| Crystal | System | Theory | Shortest bond length from Ta to the ligand's phosphoryl O [Å] | Longest bond length from Ta to the ligand's phosphoryl O [Å] | Shortest bond length from Ta to hydroxide [Å] | Longest bond length from Ta to hydroxide [Å] | Bond length from Ta to water [Å] |
|---|---|---|---|---|---|---|---|
| [Ta(H2P2O7)(OH)3(H2O)](aq) | distorted octahedral, singlet, ligand bound by 2 phosphoryl O, protonated at phosphoryl O ×2; ligand, in any protonation state: pyrophosphate | B3LYP-D4/C-PCM with no outer waters | 2.066 | 2.071 | 1.900 | 1.908 | 2.244 |